First-principles data

r2SCAN meta-GGA gives Ag substituting for In in rock-salt InN (Fm-3m) (1 in 16) a substitution energy of 3.2 eV.

PET-OMAD-S (machine-learned potential) gives W3Mo2Ge2Si8 (C2/m) (remark: without LO-TO splitting) a top optical phonon of 404 cm-1.

DFT (PBEsol) predicts that a thin (10-10)-oriented layer of SmCd2 intermetallic (≈9 Å thick, Cd → In substitution at the outermost Cd sites) has a computed band gap of 0.0 eV.

DFT (PBEsol) predicts that the (001) surface of Cs3H2F (Immm) (13.0 Å film) has an ionization energy of 2.9 eV.

B1WC predicts that the tantalum vanadium sulfide Ta3VS10 (Pm) has a computed band gap of 1.6 eV.

DFT-LDA gives the cadmium magnesium zinc sulfide CdMgZnS3 (Pm) (remark: doubtful: it includes the strain energy of another functional's geometry) an energy of mixing from CdZn2S3 and CdMg2S3 in the R3m structure of 5.250 meV/atom.

PET-OMat-S (machine-learned potential) predicts that Ru4Co9Cu intermetallic (P3m1) has an elastic constant C44 of 91.18 GPa and a Poisson's ratio (Hill average) of 0.272.

DFT (PBEsol) predicts that the lithium cadmium gallium selenide LiCd2GaSe4 (I-42m) has a density of 4.996 g/cm³, a mean distance to the nearest neighbour of 2.492 Å, a lattice constant a of 5.987 Å, a lattice constant c of 11.45 Å and a mean distance from Cd to its 4 nearest neighbours of 2.624 Å.